Relaxed structures from a DFT study of Ru substituting for Mo at the coincidence interface of tetragonal MoSi2(110) with Ti-terminated TiN(111)

They can include metastable forms and reference structures, such as a clean host or a free molecule. Learned potentials proposed many of the starting structures, and made any amorphous part.

A slab (Mo23N27RuSi48Ti36, net moment 5.3 μB), relaxed in r2SCAN with the first 30 atoms held:
135
Lattice="9.0347 0 0 4.4959 7.8367 0 0 0 33.79" pbc="T T F"
N 1.582 0.814 12.535
N 4.575 0.823 12.461
N 7.62 0.825 12.458
N 3.077 3.426 12.525
N 6.094 3.425 12.522
N 9.102 3.429 12.535
N 4.577 6.044 12.522
N 7.598 6.045 12.522
N 10.599 6.021 12.461
Ti 10.594 7.78 13.434
Ti 4.599 2.537 13.63
Ti 3.063 5.188 13.63
Ti 7.581 2.528 13.669
Ti 6.103 5.179 13.734
Ti 9.111 5.2 13.676
Ti 4.539 7.78 13.669
Ti 7.618 7.778 13.676
Ti 1.567 2.552 13.761
Si 3.794 1.313 15.881
Si 8.425 1.291 15.889
Si 6.064 2.585 15.906
Si 10.635 5.1 15.881
Si 3.833 6.436 15.906
Si 8.305 6.454 15.917
Mo 3.84 3.868 16.049
Mo 8.342 3.867 16.03
Mo 6.08 7.774 16.03
Mo 10.596 7.781 15.954
Si 1.594 2.567 16.229
Si 6.069 5.159 16.208
Ti 1.579 2.559 6.502
Ti 4.592 2.563 6.504
Ti 7.602 2.562 6.503
Ti 3.082 5.17 6.504
Ti 6.09 5.171 6.505
Ti 9.098 5.17 6.504
Ti 4.58 7.781 6.504
Ti 7.586 7.782 6.504
Ti 10.6 7.783 6.504
N 3.084 1.689 7.61
N 6.099 1.69 7.607
N 9.113 1.689 7.611
N 4.586 4.3 7.612
N 7.597 4.3 7.613
N 10.608 4.297 7.61
N 6.084 6.912 7.613
N 9.094 6.911 7.607
N 12.109 6.911 7.607
Ti 1.583 0.816 8.828
Ti 4.592 0.818 8.804
Ti 7.609 0.818 8.805
Ti 3.081 3.429 8.823
Ti 6.093 3.43 8.821
Ti 9.105 3.429 8.828
Ti 4.581 6.041 8.821
Ti 7.59 6.04 8.822
Ti 10.603 6.038 8.804
N 10.598 7.782 10.045
N 1.576 2.557 10.075
N 4.581 2.565 10.066
N 7.611 2.565 10.068
N 3.078 5.159 10.066
N 6.091 5.172 10.086
N 9.097 5.159 10.066
N 4.586 7.787 10.068
N 7.576 7.786 10.066
Ti 3.087 1.688 11.317
Ti 6.101 1.704 11.27
Ti 9.103 1.684 11.323
Ti 4.595 4.305 11.336
Ti 10.609 4.3 11.317
Ti 9.075 6.9 11.271
Ti 12.122 6.906 11.271
Ti 7.588 4.3 11.351
Ti 6.08 6.904 11.351
Si 2.71 0.594 18.235
Si 7.219 0.592 18.182
Mo 4.968 1.898 18.225
Si 7.224 3.209 18.236
Si 9.472 4.517 18.235
Mo 11.727 5.826 18.225
Si 4.952 7.131 18.236
Si 9.48 7.135 18.187
Mo 9.467 1.894 18.268
Si 2.726 3.223 18.306
Si 4.937 4.503 18.296
Mo 7.23 5.831 18.263
Si 3.853 1.252 20.505
Si 8.358 1.252 20.524
Si 1.558 2.546 20.529
Si 6.084 2.543 20.503
Mo 3.83 3.862 20.519
Mo 8.347 3.863 20.506
Si 6.102 5.178 20.521
Si 10.612 5.181 20.505
Si 3.807 6.474 20.503
Si 8.338 6.473 20.514
Mo 6.079 7.78 20.506
Mo 10.597 7.781 20.499
Si 2.701 0.593 22.777
Si 7.216 0.591 22.779
Mo 4.965 1.904 22.769
Mo 9.481 1.902 22.77
Si 2.709 3.213 22.789
Si 7.229 3.212 22.776
Si 4.946 4.509 22.777
Si 9.468 4.51 22.777
Mo 7.215 5.823 22.76
Mo 11.731 5.821 22.769
Si 4.958 7.134 22.776
Si 9.485 7.138 22.766
Mo 3.844 3.87 25.033
Mo 8.354 3.852 25.005
Si 6.093 5.172 25.012
Si 8.336 6.471 25.011
Mo 6.073 7.791 25.005
Mo 10.583 7.773 25.031
Si 3.85 1.26 25.067
Si 8.371 1.259 25.074
Si 1.558 2.546 25.075
Si 6.082 2.545 25.067
Si 10.618 5.173 25.067
Si 3.809 6.47 25.067
Ru 7.214 5.822 27.017
Mo 4.966 1.902 27.21
Mo 9.483 1.902 27.219
Mo 11.731 5.821 27.21
Si 2.681 0.53 27.306
Si 7.194 0.577 27.328
Si 2.737 3.228 27.329
Si 7.251 3.276 27.307
Si 4.941 4.504 27.323
Si 9.403 4.523 27.306
Si 5.025 7.12 27.306
Si 9.487 7.138 27.322

A slab (Mo23N27RuSi48Ti36, net moment 2.5 μB), relaxed in r2SCAN with the first 30 atoms held:
135
Lattice="9.0347 0 0 4.4959 7.8367 0 0 0 33.79" pbc="T T F"
N 1.582 0.814 12.535
N 4.575 0.823 12.461
N 7.62 0.825 12.458
N 3.077 3.426 12.525
N 6.094 3.425 12.522
N 9.102 3.429 12.535
N 4.577 6.044 12.522
N 7.598 6.045 12.522
N 10.599 6.021 12.461
Ti 10.594 7.78 13.434
Ti 4.599 2.537 13.63
Ti 3.063 5.188 13.63
Ti 7.581 2.528 13.669
Ti 6.103 5.179 13.734
Ti 9.111 5.2 13.676
Ti 4.539 7.78 13.669
Ti 7.618 7.778 13.676
Ti 1.567 2.552 13.761
Si 3.794 1.313 15.881
Si 8.425 1.291 15.889
Si 6.064 2.585 15.906
Si 10.635 5.1 15.881
Si 3.833 6.436 15.906
Si 8.305 6.454 15.917
Mo 3.84 3.868 16.049
Mo 8.342 3.867 16.03
Mo 6.08 7.774 16.03
Mo 10.596 7.781 15.954
Si 1.594 2.567 16.229
Si 6.069 5.159 16.208
Ru 6.102 3.455 4.726
Ti 1.579 2.568 6.496
Ti 4.682 2.616 6.463
Ti 7.514 2.616 6.464
Ti 6.091 5.073 6.47
Ti 3.084 5.169 6.495
Ti 9.095 5.168 6.492
Ti 4.573 7.779 6.5
Ti 7.592 7.779 6.5
Ti 10.6 7.786 6.499
N 3.069 1.681 7.588
N 6.099 1.685 7.637
N 9.129 1.681 7.59
N 4.583 4.304 7.644
N 7.601 4.304 7.646
N 10.608 4.303 7.599
N 6.084 6.932 7.594
N 9.097 6.909 7.598
N 12.105 6.91 7.597
Ti 1.584 0.818 8.822
Ti 4.576 0.815 8.797
Ti 7.625 0.815 8.798
Ti 3.07 3.417 8.813
Ti 9.117 3.419 8.818
Ti 10.603 6.039 8.801
Ti 4.585 6.059 8.816
Ti 7.587 6.058 8.816
Ti 6.093 3.429 8.874
N 10.598 7.785 10.039
N 1.576 2.557 10.073
N 4.574 2.562 10.07
N 7.618 2.563 10.072
N 3.079 5.158 10.061
N 6.091 5.179 10.091
N 9.096 5.158 10.061
N 4.586 7.788 10.066
N 7.576 7.787 10.064
Ti 3.09 1.69 11.309
Ti 6.1 1.7 11.268
Ti 9.1 1.685 11.316
Ti 4.592 4.307 11.335
Ti 10.609 4.301 11.315
Ti 6.08 6.903 11.346
Ti 9.076 6.9 11.271
Ti 12.121 6.905 11.27
Ti 7.591 4.302 11.351
Si 2.709 0.593 18.235
Si 7.218 0.591 18.183
Mo 4.967 1.897 18.226
Si 7.224 3.209 18.236
Si 9.471 4.516 18.235
Mo 11.727 5.826 18.226
Si 4.953 7.131 18.236
Si 9.48 7.134 18.186
Mo 9.467 1.894 18.266
Si 2.727 3.223 18.307
Si 4.937 4.503 18.296
Mo 7.229 5.831 18.264
Si 3.854 1.251 20.502
Si 8.357 1.251 20.521
Si 1.558 2.546 20.527
Si 6.083 2.543 20.499
Mo 3.832 3.863 20.521
Mo 8.35 3.857 20.506
Si 6.105 5.179 20.527
Si 10.612 5.182 20.502
Si 3.807 6.472 20.5
Si 8.335 6.471 20.52
Mo 6.075 7.785 20.507
Mo 10.595 7.78 20.502
Si 2.704 0.586 22.768
Si 7.211 0.587 22.77
Mo 4.964 1.904 22.766
Mo 9.48 1.901 22.786
Si 2.714 3.215 22.78
Si 7.226 3.218 22.767
Si 4.96 4.516 22.8
Si 9.464 4.515 22.768
Mo 7.215 5.822 22.758
Mo 11.731 5.82 22.766
Si 4.962 7.127 22.768
Si 9.472 7.129 22.788
Si 3.851 1.257 25.041
Si 6.079 2.547 25.042
Mo 3.85 3.873 25.031
Mo 8.346 3.865 25.011
Si 10.617 5.176 25.041
Si 3.809 6.467 25.042
Mo 6.08 7.777 25.012
Mo 10.576 7.769 25.029
Si 8.364 1.255 25.062
Si 1.564 2.549 25.064
Si 6.132 5.195 25.108
Si 8.297 6.448 25.105
Si 2.676 0.604 27.248
Mo 4.965 1.902 27.192
Mo 9.482 1.902 27.196
Si 7.254 3.201 27.248
Si 9.465 4.481 27.247
Mo 11.73 5.821 27.192
Si 4.961 7.161 27.248
Si 7.183 0.571 27.314
Si 2.747 3.234 27.315
Si 4.933 4.5 27.295
Si 9.494 7.142 27.294
